A gallium atom occupying a tin lattice site (GaSn) in SnTiO₃ (space group No. 2) (1 in every 6 substituted) was studied in DFT (r2SCAN), where its substitution energy E_sub equals 0.61 eV.
Within DFT-PBEsol, an yttrium atom occupying a barium lattice site (YBa) in Ba₂ZnAl₇ (space group No. 115) (1 in every 8 substituted) is found to have a substitution energy E_sub of 0.06 eV.
An arsenic atom occupying a germanium lattice site (AsGe) (next to 4 Ge) in ordered Ge₀.₇₅Si₀.₂₅ (space group No. 25) (1 in every 24 substituted) was studied in MACE-MPA-0 (machine-learned potential), where its substitution energy E_sub equals 0.01 eV.
Within hybrid DFT (HSE06), an iron atom occupying a vanadium lattice site (Fe_V) (site 3 of 5) in V₁₁Ru (space group No. 12) (1 in every 22 substituted) (remark: doubtful: this method may have relaxed the cell to another structure than the given one) is found to have a substitution energy E_sub of 0.36 eV.
Within hybrid DFT (HSE06), a phosphorus atom occupying an arsenic lattice site (PAs) (5-fold site) in Ca₂Ni₃As₄ (space group No. 99) (1 in every 16 substituted) (remark: doubtful: it includes the strain energy of another functional's geometry) is found to have a substitution energy E_sub of -0.35 eV.
A barium atom occupying a lanthanum lattice site (BaLa) in LaPd₄Al (space group No. 65) (1 in every 6 substituted) was studied in PET-OMAD-S (machine-learned potential), where its substitution energy E_sub equals 1.04 eV.
Te substituting for P (4-fold site) in Y2Ir4CuP3 (space group P-4m2) (1 in 12) was studied in r2SCAN+SOC, where its substitution energy E_sub equals 1.74 eV.
Within DFT (LDA), a bromine atom occupying a fluorine lattice site (BrF) in ScF₃ (space group No. 221) (1 in every 24 substituted) (remark: doubtful: it includes the strain energy of another functional's geometry) is found to have a substitution energy E_sub of 3.54 eV.
Within DFT-PBEsol, a potassium atom occupying a strontium lattice site (KSr) in SrZnF₅ (space group No. 15) (1 in every 4 substituted) is found to have a substitution energy E_sub of 6.63 eV.
Within WC, Ag substituting for Al (next to 6 Al and 8 Ru) in Ru2Al3 (space group I4/mmm) (1 in 15) (remark: doubtful: it includes the strain energy of another functional's geometry) is found to have a substitution energy E_sub of 2.73 eV.
A gold atom occupying a palladium lattice site (AuPd) in BaPdCuGa₂ (space group No. 67) (1 in every 6 substituted) was studied in PET-OMat-S (machine-learned potential), where its substitution energy E_sub equals 0.36 eV.
W substituting for Ag in Ti2Ag (space group I4/mmm) (1 in 9) was studied in rev-vdW-DF2 (remark: doubtful: it includes the strain energy of another functional's geometry), where its substitution energy E_sub equals 0.96 eV.
Within rVV10, a selenium atom occupying a sulfur lattice site (SeS) in SO₃ (space group No. 14) (1 in every 8 substituted) is found to have a substitution energy E_sub of 2.78 eV.
Ir substituting for Ge in hexagonal Mn3Ge (space group P63/mmc) (1 in 6) was studied in DFT (LDA) (remark: doubtful: it includes the strain energy of another functional's geometry), where its substitution energy E_sub equals -0.14 eV.
An arsenic atom occupying a selenium lattice site (AsSe) (6-fold site) in Sb₂SeTe₂ (space group No. 2) (1 in every 6 substituted) was studied in OFR2 (remark: doubtful: it includes the strain energy of another functional's geometry), where its substitution energy E_sub equals 0.95 eV.
Within optB88-vdW, a gallium atom occupying an indium lattice site (GaIn) (12-fold site) in Sc₃Rh₂In₄ (space group No. 174) (1 in every 12 substituted) (remark: doubtful: it includes the strain energy of another functional's geometry) is found to have a substitution energy E_sub of -0.37 eV.